First-principles data

(11-20) PbSnO3 surface in R-3, No. 148, 8.2 Å thick film / HSE12s+SOC / conduction band minimum below the vacuum level 3.22 eV